First-principles data

harmonic transition-state theory on r2SCAN+rVV10//rev-vdW-DF2 gives the reaction [CH3][N]1[SiH2]2[N]([CH3])[C]12[CH3]* → cyclo[C(CH3)N(CH3)SiH2N(CH3)]* on Ni/Si-terminated NiSi(010) (axes b < a < c) (remark: the same calculation in rev-vdW-DF2 missed its lab check on barriers; a bond is so stretched that an adsorbate may be little more than its pieces; further bonds break past the saddle) a 200 °C forward rate constant, log10(k/s⁻¹) of 7.9, a 300 °C forward rate constant, log10(k/s⁻¹) of 8.9 and a 400 °C forward rate constant, log10(k/s⁻¹) of 9.5.

DD-r2SCAN predicts that Zr-site Au in monoclinic ZrO2 (N↑ − N↓ equivalent to 1 μB at q = -4 and 0 μB at q = -5) (remark: it has rearranged away from the named sites; one charge is never the lowest (negative U); an unsure charge correction; such values missed their lab check) has an E_em for electron capture at q = -4 (vertical, if radiative) of 0.13 eV and a vertical photoionization energy for electron emission from charge state -5 of 2.77 eV.

r²SCAN predicts that the 10 O atoms (those within 4 Å of the defect) at an O vacancy (charge 0; the missing O was bonded to 1 Ga and 3 Zn; nearest metals Zn at 1.4 Å, Zn at 1.8 Å, Zn at 1.9 Å, Ga at 3.0 Å and Zn at 3.4 Å) in amorphous Ga-Zn oxide (Ga:Zn = 1:5) (remark: not checked against measurements; a learned potential made the glass; includes a lasting rearrangement of the glass) has a mean initial-state O 1s core-level shift (CLS) in binding energy vs. the same atoms without the defect of -0.13 eV.

r²SCAN predicts that the N–F complex (N_{O}–F_{O}) in cubic Sc2O3 (No. 206) (lowest-energy structure taken separately for each charge) (remark: not checked against measurements) has an Ω_rel for q = -1 with E_F at the valence-band maximum of 6.6 Å³ and a relaxation volume ΔV_rel of the -1 charge state, Fermi energy at the conduction band edge of 5.3 Å³.

RPBE predicts that H diffusion along the coincidence interface of Rh(111) with β-Si3N4(0001) (matched at 25:3 surface cells, rotated by 30°, Si3N4 strained by 2% and 2%) (remark: the same calculation in r2SCAN missed its lab check; an idealized interface) has an energy of substitutional H relative to the lowest-energy H configuration there of 0.91 eV and an interstitial H energy relative to the most stable H site there of 0.00 eV.

LAK on r2SCAN geometries gives an O atom (bonded to 1 In and 3 Zn; 3.63 Å from the defect) at interstitial H (charge -1; as a hydroxyl; nearest metals Zn at 2.5 Å, Zn at 2.6 Å, Ga at 2.7 Å, In at 2.7 Å and In at 2.8 Å) in amorphous indium gallium zinc oxide with an atomic ratio of In:Ga:Zn = 5:1:6 (remark: such values missed their lab check; a learned potential made the glass; it may ionize in a larger cell; metals trap two of the electrons, and in HSE06 such forms are almost never as stable as charge +1; includes a lasting rearrangement of the glass) a ¹⁷O NMR quadrupolar coupling parameter C_Q of 2.75 MHz.

HISS + transition-state theory with a kT/h prefactor gives a Si dangling bond (backed by two N and one O) near the interface of SiO2 on Si3N4 (0.7 Å into the amorphous Si3N4 from interface 2, total charge +1, reaction: Si-H → bare Si + H on a nearby anion) (remark: one path at one site in one model; the reactants have a lower arrangement; not checked against measurements) an order of magnitude, log10(k/s⁻¹), of the forward rate with zero-point vibrational energy correction at 125 °C of -8.6 and an order of magnitude, log10(k/s⁻¹), of the forward rate with zero-point vibrational energy correction at 400 °C of 0.4.

r²SCAN gives brittle cleavage along a (100) sheet of As solutes occupying Cu lattice sites in Cu (No. 225) (As coverage 3.92 atoms nm⁻² or 1 per 4 primitive 1×1 cells, no net cell charge, cleavage through a 1.79 Å interlayer gap) (remark: not checked against measurements) a relaxed work of separation W_sep (both surfaces combined) of 2.71 J m-2.

HSE06+D3(BJ)//r2SCAN+rVV10 gives a 2-atom Fe cluster on monolayer 1T-HfS2 (lowest form found, unreacted with the surface) (remark: the same calculation in r2SCAN+rVV10 missed its lab check; rests on an intact structure that is metastable against reacting with the surface) a binding energy per atom relative to isolated adatoms (positive = bound) of -0.40 eV, a detachment energy of one atom to an isolated adatom of -0.81 eV and an E_b/n relative to isolated gas-phase atoms (positive = bound) of 2.23 eV.

rev-vdW-DF2 predicts that the band of the rock of CH2 bonded to C and Ir (mixed with the skeletal bend at C bonded to three C and Ru; twist of CH2 bonded to C and Ir; one mode per cell) at the reacting site after the step Ru(EtCp)2 → C14H17Ru* + H* (Ru(EtCp)2 dissociates at a C-H bond of an ethyl's CH3) on clean (111) surface of iridium (cell covering 1.0 square nanometres) (remark: not checked against measurements; the product may have lower forms) has an infrared intensity I_⊥ (per cell, field perpendicular to the surface plane) of 0.0 km/mol.

transition-state theory on r2SCAN+rVV10 predicts that the ligand transfer O* + COF2 → O-COF* + F*, which hands F to a top Ti atom (originally bonded to 5 O) on (110) face of rutile TiO2 without adsorbates (simulation cell with a 1.15 nm² cross-section parallel to the surface) (remark: not checked against measurements; sensitive to the slab's thickness) has a log10 of the rate per empty site in s⁻¹ for gas-phase reactant at 1 Torr crossing the barrier at 250 °C of 2.7, a log10 of the rate per empty site in s⁻¹ for gas-phase reactant at 1 Torr crossing the barrier at 350 °C of 2.2, a log10 k_ads→TS (s⁻¹) at 150 °C, adsorbed state as reactant of 2.5, a log10 k_ads→TS (s⁻¹) at 250 °C, adsorbed state as reactant of 4.4 and a log10 k_ads→TS (s⁻¹) at 350 °C, adsorbed state as reactant of 5.7.

ωB97M-V//ωB97X-D3(BJ) predicts that gaseous Mg(SiMe3)Cl (name: chloro(trimethylsilyl)magnesium) has a Mg 3s weight in the excess-electron MO of the relaxed anion of 44 %, a Si 3p weight in the excess-electron MO of the relaxed anion of 11 %, a Si 3s weight in the excess-electron MO of the relaxed anion of 8 %, a residual weight of the relaxed anion's extra-electron orbital after projecting out the occupied free-atom shells of 30 % and an RMS radius of the excess-electron orbital in the relaxed anion of 2.6 Å.

r²SCAN predicts that Mn diffusion via vacancies in IrO2 (No. 136) (Ir-substitutional, in a pair with V_Ir, rich limits at Δμ_i = 0 or zero vacancy formation energy, whichever is reached first, without other compounds) (remark: this method missed its lab check; a saddle isn't fully relaxed; a lower path may be missing; diffusion in real samples may be far faster) has an activation energy for diffusion including vacancy formation in the iridium-rich limit of 8.41 eV and an activation energy for diffusion including vacancy formation in the oxygen-rich limit of 5.56 eV.

HSE06 gives Ga-site Co in wurtzite GaN (q = +1, S = 5/2, approximately C_3v symmetry) a combined contribution of all cobalt atoms to the net spin magnetisation of 3.15 electrons, a combined contribution of all gallium atoms to the net spin magnetisation of 0.11 electrons and a combined contribution of all nitrogen atoms to the net spin magnetisation of 1.73 electrons.

PBEsol on r2SCAN geometries predicts that Sn diffusion via vacancies in Ni3Si (No. 221) (starting from an Sn_Ni–V_Ni pair, whose minimum-energy arrangement puts Sn on the Si sublattice) (remark: not checked against measurements; the host rearranges differently round the pair and the lone vacancy) has a solute–vacancy binding enthalpy at 0 K (positive when the pair is bound) of 0.65 eV.

HSE06 on r2SCAN geometries gives an In atom (bonded to 5 O; 2.87 Å from the defect) at an O vacancy (charge 0; the missing O was bonded to 3 In and 1 Zn; nearest metals In at 2.1 Å, In at 2.1 Å, Zn at 2.6 Å, In at 2.9 Å and Zn at 3.7 Å) in amorphous indium gallium zinc oxide with an atomic ratio of In:Ga:Zn = 10:1:1 (remark: such values missed their lab check, which had only other elements; a learned potential made the glass) a ¹¹⁵In quadrupolar coupling constant C_Q of -388 MHz.

HSE06 gives the O–Hf complex (O_{i}–Hf_{Ga}) in beta-Ga2O3 (charge 0, spin 1/2, on the Ga site with 6 O at a mean 2.00 Å, about C1 symmetry, nucleus: O with 2 Ga at 1.86 to 1.92 Å, 1 Hf at 2.05 Å and 1 O at 2.05 Å, 2.05 Å from the atom with the most spin) (remark: this charge is never the stable one) a ¹⁷O A_iso of -52.3 MHz, a ¹⁷O anisotropic HFCC A_aniso (A∥ = A_iso + 2A_aniso) of -46.4 MHz, a ¹⁷O quadrupolar coupling constant C_Q of -2.47 MHz, a η_EFG of 0.41, a Voronoi spin population of the atom of 0.256 electrons and a l = 0 projected spin population in the atom's PAW sphere of 0.008 electrons.

HSE06//r2SCAN+rVV10 gives the removal of one surface atom as GeCl(g) on Cl-exchanged Ge(111):H (one H per top Ge atom) with 4.8 H per nm² converted to Cl (simulation cell with a 1.25 nm² cross-section parallel to the surface) (remark: not checked against measurements; an upper bound; its electronic state is in doubt) a ΔE_rem (minimum over sites found, any ligands supplied by the surface) of 4.59 eV.

LAK on r2SCAN geometries gives an O atom (bonded to 2 In and 2 Zn; 3.27 Å from the defect) at an O vacancy (charge 0; the missing O was bonded to 3 In; nearest metals In at 1.6 Å, In at 2.0 Å, In at 2.4 Å, Zn at 3.1 Å and In at 3.5 Å) in amorphous ternary oxide containing indium and zinc in a mole ratio of 2 to 1 (remark: such values missed their lab check; a learned potential made the glass) a ¹⁷O NMR quadrupolar coupling parameter C_Q of -1.49 MHz.

RPBE//rev-vdW-DF2 gives Al(CH3)2 coadsorbed with a pre-existing Cp adlayer (3.0 per nm²) on Al/Sc-terminated Al3Sc(111) (2.03 nm² of surface per periodic cell) (remark: the same calculation in rev-vdW-DF2 missed its lab check on clean surfaces; the surface itself rearranges; may include a further rebuilding of the surface; the clean surface's cell may differ in width) a change in adsorption energy relative to the clean surface (positive = weaker binding) of 0.66 eV.

LAK ΔSCF on r2SCAN geometries gives a Zr atom (bonded to 1 H at 2.05 Å and 6 O at 2.13 to 2.40 Å; bonded to the added H; 2.5 Å into the orthorhombic Hf0.5Zr0.5O2 from the electrode's outer plane that the polarization points towards) at interstitial H (1.8 Å into the orthorhombic Hf0.5Zr0.5O2 from the electrode's outer plane that the polarization points towards) in a stack of orthorhombic Hf0.5Zr0.5O2 sandwiched between two TiN(111) electrodes (remark: atoms' shifts narrowly missed their lab check; one small model of the interface; the stack's own moments are left out; without the defect, a final state screened by an electron from the metal, up to 1 eV under the poorly screened one; a final state screened by an electron from the metal, up to 1 eV under the poorly screened one) a Zr 3d chemical shift relative to the same atom in the absence of the defect of 0.42 eV.

HSE06 ΔSCF on r2SCAN geometries gives a Zn atom (with a share of the trapped electrons; neighbours O at 1.96, 2.02 and 2.03 Å; nearest metal Zn at 2.40 Å; 1.83 Å from the defect) at an O vacancy holding one H (charge -1; as H on metal; the missing O was bonded to 4 Zn; nearest metals Zn at 1.6 Å, Zn at 1.8 Å, Zn at 1.8 Å, Zn at 2.3 Å and Zn at 3.1 Å) in amorphous indium gallium zinc oxide with an atomic ratio of In:Ga:Zn = 1:3:6 (remark: not checked against measurements; a learned potential made the glass; metals trap two of the electrons, and in HSE06 such forms are almost never as stable as charge +1; without the cell's charged background, about 0.2 eV higher per unit of positive charge) a Zn 2p core-level shift (CLS) from the mean Zn binding energy in the pristine film of -0.42 eV.

r2SCAN+rVV10 predicts that a surface Hf atom (bonded to 6 O, and to N of the adsorbate; 1.1 Å below the adsorbate-free surface's top heavy atom) beside reacted Sn(NMe2)4 (turned into C8H25N4Sn (with H from the slab, on Hf and O)) on hydroxylated monoclinic HfO2(001), with 7.6 bridging OH per nm² (coverage 0.95 per nm²) (remark: other products may be lower) has a length of the shortest hafnium–oxygen bond of 2.03 Å, a distance from Hf to its farthest bonded O neighbor of 2.23 Å and a Hf–N bond length to the adsorbate of 2.44 Å.

ωB97X-D3(BJ) gives the product complex for the gas-phase ligand-exchange reaction WCl5 + Ga(CH3)3 → W(CH3)Cl4 + Ga(CH3)2Cl (multiplicity = 2) a separation of the gallium and chlorine atoms between which the reaction forms a bond of 2.34 Å and a bond order (Mayer) of the Ga–Cl bond formed on going from reactants to products of 0.56.

rev-vdW-DF2 predicts that a 4-atom Ta cluster on α-cristobalite SiO2(101) with 2.4 OSiMe3 and 2.4 OH per nm² (lowest form found, unreacted with the surface) (remark: the same calculation in r2SCAN+rVV10 missed its lab check; may include a change of the surface itself; an atom lies within the surface; rests on an intact structure that is metastable against reacting with the surface) has a ΔE per atom relative to bulk metal of 3.57 eV, an E_b/n relative to isolated gas-phase atoms (positive = bound) of 4.68 eV and a fragmentation energy into adsorbed clusters of 2 and 2 atoms of 6.07 eV.

RPBE gives the Ni_Ti substitutional defect at the (131) twin boundary in C54-type TiSi2 (A = 0.73 nm² per solute, unit cell set with c > b > a) (remark: not checked against measurements) a change in Griffith work of interfacial separation per solute atom (Rice-Wang, negative if embrittling), solute at the energetically preferred site on either fracture surface of -1.22 eV.

rev-vdW-DF2 predicts that an ordered monolayer of the carboxylic acid C13H23F3O2 (R-COOH → RCOO* + H*, R = 12,12,12-trifluorododecyl, H* on a surface anion) on bare wurtzite ZnO(10-10) (2.98 molecules per nm², 1 per cell) (remark: this kind of calculation missed its lab check; such changes were mostly too negative) has a work function change upon coating (vacuum level shift, no band bending) of -0.17 eV.

HSE06 predicts that the oxygen interstitial (O_i) in the vicinity of the Al2O3–4H-SiC(0001) interface (0.5 Å deep in amorphous Al2O3, counted from interface 2 (C face (000-1) of 4H-SiC), coordinated by 3 Al at charge 0, by 4 Al at charge -2) (remark: one site in one model; the defect moves or rebonds away from this site) has a net magnetic moment (spin only) in charge state 0 of 0.00 Bohr magnetons, a distance from the O atom to its nearest bonded neighbor, Al, in the 0 charge state of 1.807 Å and a q_IAO(O), charge state 0 of -0.92 e.

r2SCAN ΔSCF on HSE06 geometries predicts that an O atom (bonded to 2 Ga at 1.85 to 1.86 Å and 1 In at 2.20 Å; 2.5 Å from the defect's centre; 2.4 Å into the amorphous InGaZnO4 from the interface) at an O vacancy with 2 N in place of 2 O beside it (charge +2; 1.1 Å into the amorphous InGaZnO4 from the interface) in a stack of a-SiO2 on a-InGaZnO4 (remark: atoms' shifts narrowly missed their lab check; one small model of the interface; includes a wider rearrangement of the stack; an unsure alignment) has an O 1s chemical shift relative to the same atom in the absence of the defect of 0.69 eV.

r2SCAN+rVV10 gives the reaction TiCl4 → TiCl3* + Cl* (dissociative adsorption) on monolayer MoS2, with one top S in 16 missing (1.40 nm² cell) (remark: the saddle may be that of another motion) a Bader charge on the reacting Mo atom in the transition state of 1.25 e, a Bader charge on the reacting S atom in the transition state of -0.80 e, a Bader charge on the reacting Ti atom in the transition state of 1.98 e and a Bader charge on the reacting Cl atom in the transition state of -0.60 e.

r²SCAN predicts that an O atom (bonded to 4 In; 2.81 Å from the defect) at interstitial H (charge +1; as a hydroxyl; nearest metals Ga at 2.4 Å, In at 2.6 Å, In at 2.7 Å, In at 2.8 Å and In at 3.1 Å) in amorphous ternary oxide containing indium and gallium in a mole ratio of 3 to 1 (remark: such values missed their lab check; a learned potential made the glass; the sign means little, as η is near 1) has a ¹⁷O NMR quadrupolar coupling parameter C_Q of 1.80 MHz and a quadrupolar asymmetry of 0.93.

HSE06 gives Al-site Ir in Ga3AlP4 (No. 215) (ordered alloy) (remark: spin-orbit coupling matters here, and is left out; less sure for a partly filled d or f shell; a charge may not be stable) a (2-/1-) thermodynamic transition level above the valence band edge of 2.10 eV and a (2-/1-) thermodynamic transition level below the conduction band edge of 0.19 eV.